DFT results

compound; case; method; remark; screening component of the substrate-referenced zinc 2p3/2 binding-energy shift [eV]
(0001)-oriented wurtzite-phase ZnO, surface-hydroxylated to 5.6 bridging OH groups/nm²; "surface Zn atom (bonded to 3 O, and to N of the adsorbate; 1.0 Å below the adsorbate-free surface's top heavy atom) beside the adsorbed product of the step O-H* + Ta(NMe2)5 → O-Ta(NMe2)4* + HNMe2, θ = 0.92 nm⁻²"; r2SCAN ΔSCF on r2SCAN+rVV10 geometries; "its lab check passed, but had no case like this; the slab has an unscreened polarization field; the product may have lower forms"; 0.00